Simulation summary

According to DFT (r2SCAN), Pb segregated at the Σ9 (221)[11̄0] symmetric tilt grain boundary in fcc Au (substituting for Au 1.8 Å from the boundary plane, one solute atom per 0.77 nm²) (remark: this method missed its lab check) has a segregation energy from substitutional solution in bulk gold (negative when the solute is bound) of -0.34 eV.